HSE06 predicts that SnIn₃AgAu (Pmm2) (remark: doubtful) has a ΔH_mix relative to AuAgIn₄ (P4/mmm) and AuAgSn₄ (P4/mmm) of -6.498 meV/atom.